Simulation summary

amorphous SiO2 with 4.1 × 10¹⁴ OH groups/cm², reaction O-H* + O-B(OiPr)2* → (O)2B(OiPr)* + iPrOH (later ligand exchange; following O-H* + B(OiPr)3 → O-B(OiPr)2* + iPrOH; the grafted B is bonded to one O of the surface), simulation box cross-sectional area: 1.45 nm2
functional: transition-state theory on rev-vdW-DF2//r2SCAN+rVV10
remark: r2SCAN+rVV10 missed its lab check on barriers; one patch of a glass that a learned potential made; the products lie above the transition state
log10 of the rate constant of crossing the barrier in s⁻¹ (100 °C): 2.8
log10 of the rate constant of crossing the barrier in s⁻¹ (200 °C): 4.8
log10 of the rate constant of crossing the barrier in s⁻¹ (300 °C): 6.1
log10 of the rate constant of crossing the barrier in s⁻¹ (400 °C): 7.0